Simulation summary

Within r2SCAN+rVV10, SnNa₂I₄ in Cmcm is found to have a heat of formation of -1.05 eV atom⁻¹.